| Crystal | Symmetry | Functional | Remark | Result |
|---|---|---|---|---|
| ZnSiP | C2/m | HSE06 + spin-orbit coupling | - | undoped Seebeck coefficient along the best-conducting direction at 300 K -8 μV K⁻¹ |
| Ba2 S6 Ta1 Zr1 | P21/c | r2SCAN + spin-orbit coupling | The undoped crystal's own electrons and holes change the coefficient by 10 μV/K or more up to 10²¹ per cm³ at 300 K, up to 10²¹ at 600 K and up to 10²¹ at 900 K, and the second set's often at heavier doping and lower temperature too. Those values, of which some even have their sign reversed, hang on the overlap, and on giving electrons and holes the same relaxation time. r2SCAN can close a real gap. HSE06 gives these bands no gap | undoped Seebeck coefficient along the best-conducting direction at 300 K -9 μV K⁻¹; Seebeck coeff. (intrinsic, 2nd most conductive direction, 600 K) -19 μV K⁻¹ |
| Ba3 Sc1 Te5 | P63/mcm | HSE06 + spin-orbit coupling | - | undoped thermopower at 300 K with ∇T along c 1 μV K⁻¹; undoped thermopower at 600 K with ∇T along c 2 μV K⁻¹ |
| Cu1 Ge4 Zr2 | Cmcm | r2SCAN + spin-orbit coupling | The undoped crystal's own electrons and holes change the coefficient by 10 μV/K or more up to 10²¹ per cm³ at 300 K, up to 10²¹ at 600 K and up to 10²¹ at 900 K, and the second set's often at heavier doping and lower temperature too. Those values hang on the overlap, and on giving electrons and holes the same relaxation time | Seebeck coefficient S_b of the undoped material at 600 K 19 μV K⁻¹ |